With r2SCAN+rVV10, we obtain for the etch step (*CH2)SiF3 + HF(g) + H2O(g) → *CH3 + H2O(g) + SiF4(g) (HF breaking the last Si-C back bond, with H2O as the proton's relay) on α-cristobalite SiO2(101) with 4.9 single silanols per nm² (1.63 nm² cell) (remark: not checked against measurements) a total binding energy of the two coadsorbed reactants relative to the free molecules and surface (negative if bound) of -1.44 eV, a ΔE (separated reactants → separated products) of -1.07 eV, an energy of reaction from infinitely separated reactants to surface-bound products prior to desorption of -1.80 eV and an energy change on desorption of both gaseous product molecules of 0.73 eV. With rev-vdW-DF2//r2SCAN+rVV10, we obtain for the etch step *Y + *OH + HF(g) + H2O(g) → *Y-F + H2O(g) + H2O(g) (HF turning OH into H2O, with H2O as the proton's relay) on hydroxylated bixbyite Y2O3(111), with 3.1 bridging OH per nm² (cell area 1.94 nm²) (remark: not checked against measurements) a total binding energy of the two co-adsorbed molecules before reaction (negative if bound) of -1.42 eV, a ΔE_rxn (separated reactants → separated products) of -0.61 eV, an energy change from the separated reactants to the products as adsorbed, desorption not included of -2.28 eV and an energy required to desorb both product molecules into the gas phase of 1.67 eV. Calculations on the etch step (*NH)2(*O)Si(OH) + HF(g) + NH3(g) → (*NH)2SiF(OH) + *OH + NH3(g) (HF breaking the Si-O back bond, with NH3 as the proton's relay) on non-crystalline Si2N2O with functional groups at areal densities of 1.7 nm⁻² (NH2), 3.4 nm⁻² (OH) and 3.4 nm⁻² (NH) (central Si with r(Si–O) = 1.62, 1.66 Å and r(Si–N) = 1.70, 1.73 Å before reaction, scissile bond 1.66 Å, A_cell = 1.18 nm²) with HSE06-D3(BJ)//r2SCAN+rVV10 (remark: not checked against measurements; a proton is already shared or passed in the adsorbed state; one patch of a glass that a learned potential made; one site of one small amorphous model; the surface is metastable, as it has a lower form) yield a total binding energy of the two coadsorbed reactants relative to the free molecules and surface (negative if bound) of -1.74 eV. Calculations on the etch step (*N)2SiF2 + HF(g) + NH3(g) → (*N)SiF3 + *NH + NH3(g) (HF breaking the Si-N back bond, with NH3 as the proton's relay; once the site has reacted with 1 HF; the site also has a dative bond to *NH2) on β-Si3N4(0001) with 6.0 NH2 and 6.0 NH per nm² (1.50 nm² cell) with ωB97M-V//r2SCAN+rVV10 (remark: not checked against measurements) yield a total binding energy of the two co-adsorbed molecules before reaction (negative if bound) of -1.30 eV, a ΔE_rxn (separated reactants → separated products) of -0.71 eV and an energy change from the separated reactants to the products as adsorbed, desorption not included of -1.08 eV. With r2SCAN+rVV10, we obtain for the etch step (*Ge)GeHF2 + HF(g) + H2O(g) → *GeH + GeHF3(g) + H2O(g) (HF breaking the last Ge-Ge back bond, with H2O as the proton's relay) on H/Ge(111) at a coverage of one H on every top-layer Ge atom (in-plane cell area of 1.25 nm²) (remark: not checked against measurements) a total binding energy of the two coadsorbed reactants relative to the free molecules and surface (negative if bound) of -1.03 eV, a ΔE (separated reactants → separated products) of 0.08 eV, an energy of reaction from infinitely separated reactants to surface-bound products prior to desorption of -0.36 eV and an energy change on desorption of both gaseous product molecules of 0.44 eV. Calculations on the etch step *GaF3 + *O + HF(g) + H2O(g) → *GaF3-F + *O-H + H2O(g) (HF splitting its H-F bond over GaF3 and O, with H2O as the proton's relay) on β-Ga2O3(010) fluorinated to 2.9 terminal F and 8.7 bridging F per nm² (in-plane cell area of 1.37 nm²) with rev-vdW-DF2//r2SCAN+rVV10 (remark: not checked against measurements; the surface is metastable, as it has a lower form) yield a total binding energy of the two coadsorbed reactants relative to the free molecules and surface (negative if bound) of -2.37 eV and a ΔE (separated reactants → separated products) of -0.72 eV. Calculations on the etch step (*Si)3Si(OH) + HF(g) + H2O(g) → (*Si)2SiF(OH) + *SiH + H2O(g) (HF breaking the Si-Si back bond, with H2O as the proton's relay) on Si(111) surface with each topmost Si atom capped by a single OH (in-plane cell area of 1.15 nm²) with HSE06-D3(BJ)//r2SCAN+rVV10 with a ωB97M-V cluster correction (remark: not checked against measurements) yield a total binding energy of the two coadsorbed reactants relative to the free molecules and surface (negative if bound) of -1.51 eV, a ΔE (separated reactants → separated products) of -0.84 eV, an energy of reaction from infinitely separated reactants to surface-bound products prior to desorption of -1.35 eV and an energy required to desorb the volatile reaction product of 0.50 eV. Calculations on the etch step (*Ge)(*Si)(*SiH)GeF + HF(g) + H2O(g) → (*Ge)(*SiH)GeF2 + *SiH + H2O(g) (HF breaking the Ge-Si back bond, with H2O as the proton's relay) on Si0.5Ge0.5(100)-2×1 with one H saturating the dangling bond of each dimer atom (Ge with F at 1.77 Å, Si at 2.40 and 2.47 Å and Ge at 2.44 Å in the initial state, 2.40 Å bond ruptured, 1.22 nm² per cell) with HSE06-D3(BJ)//r2SCAN+rVV10 (remark: not checked against measurements; one random arrangement of the alloy) yield a total binding energy of the two coadsorbed reactants relative to the free molecules and surface (negative if bound) of -0.97 eV, a ΔE (separated reactants → separated products) of 0.07 eV, an energy of reaction from infinitely separated reactants to surface-bound products prior to desorption of -0.34 eV and an energy required to desorb the volatile reaction product of 0.41 eV.